NaLiLaScTe4 in P2/m was studied in hybrid DFT (HSE06) (remark: doubtful: it includes the strain energy of another functional's geometry), where its energy of mixing from Li2LaScTe4 and Na2LaScTe4 in the P2/m structure equals -9.049 meV/atom.